Compound & Symmetry & Case & Functional & Remark & Strain-induced change in total energy [meV/atom] & Average of the two in-plane principal stresses (tension taken as positive) [GPa] \\
\hline
Rb & Im-3m & -1.6% biaxial strain in the (001) plane & LDA & doubtful: the k-mesh, or the interpolation on it, may be too coarse & -1.294 & 0.068 \\